DFT results

Y-Ag-Cd compound Y2Ag2Cd3 (C2/m) | PET-OMat-S (machine-learned potential) | bulk modulus: 64 GPa
W-Os-Ni compound WOs2Ni (P4/mmm) | PBEsol | bulk modulus: 354 GPa
Mg-Rh-Al compound Mg2RhAl3 (R-3m) | PBEsol | bulk modulus: 97 GPa
antifluorite Li2Te (Fm-3m) | PBEsol | bulk modulus: 27 GPa
Sc4TiAsTe2 (P2/m) | HSE06 (remark: not the ground state) | bulk modulus: 59 GPa
lutetium niobium oxide Lu3NbO7 (Pnma) | HSE06 | bulk modulus: 145 GPa
aluminum tantalum carbide Al2TaC2 (C2/m), C2/m atomic arrangement | PET-OMAD-S (machine-learned potential) | bulk modulus: 173 GPa
CSe2 (P4_2/mnm), under 0.5 GPa pressure | PET-OMAD-S+D3(BJ) (machine-learned potential) | bulk modulus: 10 GPa
V-Mo compound V3Mo5 (P4/mmm) | PET-OMat-S (machine-learned potential) | bulk modulus: 227 GPa
rubidium lithium hafnium fluoride RbLiHfF6 (P312), keeping the RbLiTiF6 lattice | PET-MAD-S 1.6 (machine-learned potential) | bulk modulus: 42 GPa
CaCdO2 (P4/mmm) | vdW-DF2 | bulk modulus: 106 GPa
CaIn2As (P4/mmm) | PET-MAD-S 1.6 (machine-learned potential) | bulk modulus: 41 GPa
B1 ClRb | SevenNet-0 (machine-learned potential) | bulk modulus: 12 GPa [observed: bulk modulus 15.6 GPa (ultrasonic)]
yttrium selenide Y2Se3 (P-3m1) | LDA+SOC | bulk modulus: 65 GPa
hafnium niobium indium carbide HfNbInC (P-3m1) | r2SCAN | bulk modulus: 153 GPa
AgHg2GaTe4 (I-4) | PBEsol | bulk modulus: 45 GPa
Rb-Na-Au-Bi compound Rb3NaAu2Bi2 (Pm) | PET-MAD-S 1.6 (machine-learned potential) | bulk modulus: 17 GPa
Pt-Ni-Zn compound Pt3Ni3Zn2 (Pmmm) | PBEsol | bulk modulus: 217 GPa
calcium iron iridium germanide CaFeIrGe2 (I-4m2) | LDA | bulk modulus: 128 GPa
yttrium tantalum oxide YTaO4 (Cmc2_1) | optPBE-vdW | bulk modulus: 111 GPa
WMo2VSe8 (P3m1) | r2SCAN+D3(BJ) | bulk modulus: 50 GPa
zirconium platinum silicide ZrPtSi3 (P2/m) | PBEsol | bulk modulus: 156 GPa
Te (Pm-3m) | HSE03 | bulk modulus: 58 GPa [observed: Te (trigonal, P3121): bulk modulus 22 GPa]
lutetium molybdenum nitride LuMoN2 (R-3m) | PET-OMAD-S (machine-learned potential) | bulk modulus: 235 GPa
cadmium mercury sulfide CdHg4S5 (I-4) | PBEsol | bulk modulus: 60 GPa
LuOs2Ge2 (I4/mmm) | MACE-MPA-0 (machine-learned potential) | bulk modulus: 162 GPa
Mg-Co-Cd compound MgCo2Cd (P4/mmm) | PBEsol (remark: not the ground state) | bulk modulus: 115 GPa
AgHgLiSiTe4 (Pc) | SevenNet-l3i5 (machine-learned potential) | bulk modulus: 28 GPa
Sr-Mg-Al compound SrMgAl4 (P6/mmm), keeping the SrMgGa4 lattice | PET-OMat-S (machine-learned potential) | bulk modulus: 55 GPa
MgAs4O8 (P-1) | MACE-MPA-0 (machine-learned potential) | bulk modulus: 33 GPa
Ag3LaAs2 (P-3m1) | PET-MAD-S 1.6 (machine-learned potential) | bulk modulus: 75 GPa
Cd8Se5Te3 (Cm) | rVV10 | bulk modulus: 25 GPa